Calculated properties

Ni7Li3 (No. 12) by MACE-MPA-0 (machine-learned potential) => bulk modulus B 117 GPa
Sr2Co2CP2 (No. 12) by PET-OMat-S (machine-learned potential) => bulk modulus B 75 GPa
Mg2Ti3O8 (No. 12) by r2SCAN => bulk modulus B 157 GPa
SrCoHgGa2 (No. 123) by MACE-MPA-0 (machine-learned potential) => bulk modulus B 65 GPa
Heusler TiCo2Ga by PBEsol => bulk modulus B 205 GPa
TiRuRhTl (F-43m) by PET-OMat-S (machine-learned potential) => bulk modulus B 177 GPa
antiperovskite Sc3InN by r2SCAN => bulk modulus B 113 GPa
SnGe8Si3 (No. 156) by PET-MAD-S 1.6 (machine-learned potential) => bulk modulus B 65 GPa
SrLi2Pd (Cmcm) by PBEsol => bulk modulus B 28 GPa
Ca2MnCl6 (No. 148) by BEEF-vdW => bulk modulus B 17 GPa
Li7Ag2 (No. 162) by PBEsol => bulk modulus B 26 GPa
UFe5Si3 (No. 123) by PBEsol (remark: doubtful) => bulk modulus B 206 GPa